Ca2Cu2SbAs in No. 187 by PBEsol -> volume 21.0 Å³ per atom